{"compound": "brookite TiO₂(001) (Pbca, free-standing slab, 4 cation layers)", "system": "indexed on a 9.2 × 5.4 × 5.1 Å cell, bare", "method": "r2SCAN on r2SCAN+rVV10 geometries", "remark": "not checked against measurements; these methods wrongly put other TiO2 phases below rutile", "energy difference ΔE relative to the bulk tetragonal rutile (P42/mnm) phase [meV per cation]": 428.4, "ΔE_bulk of the parent crystal vs. rutile (P42/mnm) [meV per cation]": -28.7}